Computed values

formula & symmetry & case & functional & remark & result & observed \\
\hline
BaZnO2 & P3121 & (10-10) surface, 11.9 Å film & DFT (PBEsol) & - & ionization energy 4.2 eV & - \\
Sn₂InPt₃Lu₃ & No. 38 & - & LDA (VWN) & - & theoretical E_gap 0.0 eV & - \\
Ti3N2 & R-3c & - & DFT (r2SCAN) & - & lattice constant a 5.180 Å; c lattice constant 14.44 Å & - \\
AgP2 & P21/c & (001) surface, 10.7 Å film & HSE06+D3(BJ) & doubtful: the step to a band edge, which was taken from another method's bands, may not hold here & electron affinity (EA) 5.1 eV & - \\
low cristobalite (SiO₂) & - & Ge_Si defect, sublattice concentration 1/8 & DFT (PBE) & - & lattice constant a 5.067 Å; c lattice constant 7.062 Å; doped-site bond distance d_avg, averaged over the 4 nearest neighbours 1.751 Å; relative variation of the volume per atom -0.021 % & - \\
InAl2AsSb2 & P3m1 & (11-20) surface, 4.4 Å film & DFT (r2SCAN) & - & ionization energy 5.4 eV & - \\
marcasite-type RuTe2 & Pnnm & - & rev-vdW-DF2 & doubtful: it includes the strain energy of another functional's geometry & E_form -0.3 eV atom⁻¹ & RuTe2 (pyrite type, Pa-3): formation enthalpy -179 kJ/mol (298 K) \\
ordered In₀.₄Al₀.₆Sb & No. 8 & - & DFT (PBE) & - & lattice constant a 7.827 Å; b-axis lattice constant 4.519 Å; c lattice constant 18.64 Å & - \\
VCr3O4Cl4 & - & sheet & SevenNet-0 (machine-learned potential) & - & in-plane ⟨Y_2D⟩ 71.35 N/m; enthalpy of mixing from the two-dimensional end members CrOCl and VOCl of the same structure type 21.59 meV per atom & - \\
Pb₅S₃SeTe(112̄0) & No. 160 & slab thickness = 8.6 Å & DFT (r2SCAN) & - & ionization energy 4.8 eV & - \\
YHO2 & Pmn21 & - & AM05 & doubtful: it includes the strain energy of another functional's geometry & E_form -2.6 eV atom⁻¹ & - \\
YLaO₃ & No. 156 & v_O× defect (4-fold site), 30-atom supercell & hybrid DFT (HSE06) & - & theoretical width of the largest electronic gap close to E_F 3.908 eV; theoretical energy separation between the highest filled and lowest empty states 1.313 eV & - \\